Computed values

r2SCAN predicts that Hf4TaFe5 (P4/mmm, tetragonal) has a Ta–Fe nearest-neighbor distance of 2.64 Å and a Hf–Fe nearest-neighbor distance of 2.69 Å.
r2SCAN+rVV10 predicts that RbSbCl4 (P2_1/c, monoclinic) has a calculated minimum direct band gap of 3.89 eV and a calculated energy gap including spin-orbit interaction of 3.76 eV.
r2SCAN predicts that BaPtO3 (P6_3mc, hexagonal) has a K_0 of 71 GPa.
HSE06 predicts that Sr5Zr3F22 (P21212) has a calculated minimum direct band gap of 7.83 eV and a calculated energy gap including spin-orbit interaction of 7.83 eV.
r2SCAN predicts that SrHfO3 (P4mm) has an average QTAIM charge of Sr of 1.64 e, an average QTAIM charge of Hf of 2.69 e and an average QTAIM charge of O of -1.44 e.
r2SCAN predicts that Ca3Pd4Bi2As2 (P-3m1) has a wavelength of the dip in reflectivity of 420 nm and a reflectivity at the bottom of the spectral dip of 39 %.
r2SCAN predicts that VCoP2 (Pmc2_1, orthorhombic) has a magnetization M of 0.0 μB per atom.
r2SCAN+U predicts that Ba2MnTaO6 (I4/mmm) has a K_0 of 147 GPa.
r2SCAN+rVV10 predicts that BaCaInN (Cmcm) has a Ca–N nearest-neighbor distance of 2.41 Å, a Ba–N nearest-neighbor distance of 2.68 Å and a shortest In–In bond length of 2.90 Å.
r2SCAN+U predicts that YUO4 (R-3m) has a modulus of the U atomic spin moment with SO coupling of 0.78 μB.
HSE06 predicts that K3NaTl2Br6 (C2/m, monoclinic) has a calculated minimum direct band gap of 4.43 eV, a calculated energy gap including spin-orbit interaction of 4.16 eV and a calculated smallest direct gap including spin–orbit coupling (SOC) of 4.22 eV.
HSE06 gives C4H10INO (P21/c) a calculated band gap E_g of 5.6 eV.
r2SCAN shifted to the HSE06 gap gives KLi2AsS4 (I-42m, tetragonal) a direct absorption onset at α = 1 μm⁻¹ of 3.72 eV, a calculated E_onset − E_g of 0.76 eV, a direct absorption onset at α = 10 μm⁻¹ of 4.28 eV, a coefficient of direct absorption for 589 nm light of 0.00 per μm and a theoretical maximum power conversion efficiency of a 0.5 μm thick solar cell from direct absorption of 0.9 %.
r2SCAN+rVV10 predicts that Ba14Sn3As12 (R3, rhombohedral) has an average atomic basin volume of barium from Bader analysis of 28.9 Å^3, an average atomic basin volume of tin from Bader analysis of 28.0 Å^3 and an average atomic basin volume of arsenic from Bader analysis of 40.5 Å^3.
r2SCAN gives U2SbN2 (I4/mmm, tetragonal) an electron occupation of the 5p subshell per antimony atom of 3.4, a band center ε_5p − E_F of occupied Sb states of -2.11 eV, an electron occupation of the 2p subshell per nitrogen atom of 3.6 and a band center ε_2p − E_F of occupied N states of -4.03 eV.
r2SCAN gives Ag3Au2Zn3 (Pmmm, orthorhombic) a CIELAB lightness of 89, a CIELAB a* (+ red, − green) of 3, a yellowness (b*) of -1 and a chroma (C*_ab) of 3.